| formula | space group | system | functional | DOS within ~0.4 eV of E_F [states/eV per atom] |
|---|---|---|---|---|
| Nb3Te2 | No. 139 | - | r²SCAN+D3(BJ) | 0.515 |
| Ba2CuGa3Ge4 | No. 115 | neutral germanium self-interstitial, supercell of 30 atoms | HSE12s | 0.247 |